ThLa2SiTe3 (space group P2_12_12_1)
functional: r²SCAN+rVV10
shear modulus: 36 GPa
Young's modulus: 91 GPa